r2SCAN on r2SCAN+rVV10 geometries gives a surface O atom (bonded to Si, and to Hf of the adsorbate; 0.3 Å below the adsorbate-free surface's top heavy atom) beside reacted Hf(OiPr)4 (turned into C12H29HfO4 (with H from the slab, on O)) on SiO2(101) (α-cristobalite, single SiOH: 4.9 nm⁻²) (coverage 0.61 × 10¹⁴ cm⁻²) (remark: other products may be lower) an atoms-in-molecules (AIM) charge on O in the ground state of -1.51 e and a Bader charge of O with the core hole (hole charge included) of -0.85 e.